[r2SCAN] CuAl2 in I4/mcm, free-standing 0.5 nm thick (100) film, 5 atomic layers, both faces Al-terminated and cut 1.09 Å above the next Al layer: density of states at the Fermi level = 0.520 states/(eV atom)
[r2SCAN on PBEsol geometries] ditantalum nitride (Ta₂N) in P3̄m1, random substitution of nitrogen by sulfur, defect-to-lattice-site ratio 3.0:100, corresponding to 9% of the nitrogen positions: density of states at the Fermi level = 0.39 states/(eV atom)
[r2SCAN on PBEsol geometries] nickel monosilicide (NiSi) in Pnma, random substitution of nickel by platinum, defect-to-lattice-site ratio 6.2:100, corresponding to 12% of the nickel positions: density of states at the Fermi level = 0.27 states/(eV atom)
[RPBE on rescaled PBEsol geometries] cobalt (Co) in P6₃/mmc, freestanding 2.97-nm-thick (0001)-oriented thin film, 15-atomic-layer-thick film: density of states at the Fermi level = 0.948 states/(eV atom)
[PBEsol] WC as a non-crystalline solid, formed by rapid cooling of the melt (remark: some light atoms bonded to each other; a learned potential made the glass): N(EF) = 0.38 states/(eV atom), energy above the P-6m2 crystal = 0.650 eV/atom
[LDA on PBEsol geometries] RuAl in Pm-3m, randomly placed Ru vacancies, 11.8 per 100 lattice sites, or 24% of the Ru sites: density of states at the Fermi level = 0.67 states/(eV atom)
[LDA on PBEsol geometries] Ru₃₀Al₄₅O₂₅ as a non-crystalline solid, formed by rapid cooling of the melt (remark: its elements have begun to separate, so it may depend on the cell's size; a learned potential made the glass): N(EF) = 0.43 states/(eV atom)
[r2SCAN on PBEsol geometries] Pd₂Al₃ in P3̄m1, random vacancies on the Pd sublattice, defect-to-lattice-site ratio 6.0:100, corresponding to 15% of the palladium positions: density of states at the Fermi level = 0.25 states/(eV atom)
[PBEsol + non-self-consistent spin-orbit coupling on rescaled r2SCAN geometries] tantalum (Ta) in Im3̄m, freestanding 0.94-nm-thick (110)-oriented thin film, 4-atomic-layer-thick film: density of states at the Fermi level = 1.32 states/(eV atom)
[PBEsol + non-self-consistent spin-orbit coupling on rescaled r2SCAN geometries] platinum silicide (PtSi) in Pnma, freestanding 0.72-nm-thick (010)-oriented thin film, 4-atomic-layer-thick film: density of states at the Fermi level = 0.412 states/(eV atom)
[PBEsol on rescaled r2SCAN geometries] silver (Ag) in Fm3̄m, freestanding 1.85-nm-thick (100)-oriented thin film, 9-atomic-layer-thick film: density of states at the Fermi level = 0.263 states/(eV atom)
[r2SCAN] TiSi in Pnma, free-standing 1.3 nm thick (100) film, 16 atomic layers, both faces Ti-terminated and cut 0.86 Å above the next Si layer: density of states at the Fermi level = 0.280 states/(eV atom)